DFT results

r²SCAN (on a learned potential's structures, which DFT didn't relax again where its forces were small, with any size correction from that potential's own relaxations) run on cubic lithium sulfide, ion: Li, by: vacancy, directions: 1 finished: Li vacancy migration barrier = 0.35 eV
r²SCAN+rVV10 run on V3O2F4 [P41212] finished: formation energy per atom = -3.03 eV atom⁻¹
DFT-HSE06 run on potassium copper trichloride [Cmcm] finished: theoretical minimum direct band gap = 2.54 eV
DFT-r2SCAN run on NbIr3 [Pm-3m] finished: incompressibility = 339 GPa